DFT results

SnSi₄C₅ (space group #119), applied [100]–[001] shear of +3.6% by PBE (remark: doubtful) -> directionally averaged hole effective mass (harmonic mean) 0.633 m₀
Al2TaNbN4O2 (space group P1), -1% biaxial strain in the (001) plane by PBE -> directionally averaged hole effective mass (harmonic mean) 2.140 m₀, E(ε) − E(0) 1.633 meV per atom, mean in-plane stress σ∥ (positive = tensile) -1.473 GPa
SbTaCl₈ (space group #65), P = 1.5 GPa by optB88-vdW -> directionally averaged hole effective mass (harmonic mean) 1.142 m₀
Zn₆SSe₃Te₂ (space group #156) by PW91 -> directionally averaged hole effective mass (harmonic mean) 0.209 m₀
NaTlCl3 (space group Fm-3m) by rSCAN -> directionally averaged hole effective mass (harmonic mean) 0.600 m₀
double perovskite strontium magnesium tungstate (space group #87) by PBEsol (remark: doubtful) -> directionally averaged hole effective mass (harmonic mean) 1.924 m₀
Mg₂Zn₂S₃Se (space group #156) by revPBE+SOC -> directionally averaged hole effective mass (harmonic mean) 0.610 m₀
Mg2Zn2STe3 (space group Pm), +1.6% biaxial strain in the (001) plane by PBEsol -> directionally averaged hole effective mass (harmonic mean) 0.294 m₀, E(ε) − E(0) 3.252 meV per atom, mean in-plane stress σ∥ (positive = tensile) 1.196 GPa
tantalum pentoxide (space group #65), uniaxially strained by +0.8% along [100] by r2SCAN -> directionally averaged hole effective mass (harmonic mean) 2.128 m₀, E(ε) − E(0) 0.726 meV per atom, uniaxial stress (tension positive) 2.237 GPa
TaSbO₅ (space group #107) by r2SCAN (remark: doubtful) -> directionally averaged hole effective mass (harmonic mean) 1.486 m₀
Mo₂Se₃Te (space group #156), +1.2% isotropic strain within the (0001) plane by PBE -> directionally averaged hole effective mass (harmonic mean) 1.051 m₀
zinc metasilicate (space group #12), uniaxially strained by +2% along [010] by LDA (remark: doubtful) -> directionally averaged hole effective mass (harmonic mean) 1.826 m₀
Al₈AsP₃Sb₄ (space group #160), uniaxially strained by +2% along [112̄0] by PBEsol (remark: doubtful: the gap is so narrow that the bands may be inverted) -> directionally averaged hole effective mass (harmonic mean) 0.208 m₀
Pb₂SnTiO₆ (space group #225) by r2SCAN -> directionally averaged hole effective mass (harmonic mean) 0.847 m₀
CaAg₂GeO₄ (space group #121) by r2SCAN (remark: doubtful) -> directionally averaged hole effective mass (harmonic mean) 3.076 m₀
TiGe₃O₈ (space group #12), +2% (010) biaxial strain, out-of-plane dimension fixed by PBEsol -> directionally averaged hole effective mass (harmonic mean) 1.542 m₀, E(ε) − E(0) 9.847 meV per atom, mean in-plane stress σ∥ (positive = tensile) 8.225 GPa
RbLaO₂ (space group #166) by LDA -> directionally averaged hole effective mass (harmonic mean) 1.129 m₀
K₂Na₂H₄SeS₃ (space group #8) by LDA -> directionally averaged hole effective mass (harmonic mean) 0.809 m₀
magnesium oxide (space group #186) by PBE -> directionally averaged hole effective mass (harmonic mean) 1.066 m₀
Ba₂OTe (space group #156) by WC (remark: doubtful) -> directionally averaged hole effective mass (harmonic mean) 1.262 m₀
In2GaAlSe6, sheet by PBE -> directionally averaged hole effective mass (harmonic mean) 0.470 m₀
ScPb2NbO6 (space group Amm2) by r2SCAN -> directionally averaged hole effective mass (harmonic mean) 0.649 m₀
Sc₂InN₃ (space group #164), P = 4.5 GPa by PBE -> directionally averaged hole effective mass (harmonic mean) 0.407 m₀
HfSi₅N₈ (space group #6) by r2SCAN -> directionally averaged hole effective mass (harmonic mean) 1.194 m₀